## AlInGa6P2As6 in Cm, +2.25% shear strain between [100] and [010]
LDA results
avg. NN distance rNN: 2.400 Å
minimum distance from Al to its nearest neighbors: 2.389 Å
largest Al–ligand distance in the first coordination shell: 2.451 Å

## BiSb3Se2Te4 in R3m, -4.5% biaxial strain in the (0001) plane, other dimensions held
PBE+D3(BJ) results
avg. NN distance rNN: 2.944 Å
minimum distance from Bi to its nearest neighbors: 2.993 Å
largest Bi–ligand distance in the first coordination shell: 3.005 Å